Q: What does ωB97X-D3(BJ) give for gaseous NbF3Cl2⁻ (doublet, anion of: dichlorotrifluoroniobium)?
A: The smallest F-Nb-F angle is 106 degrees and the largest F-Nb-F angle is 127 degrees.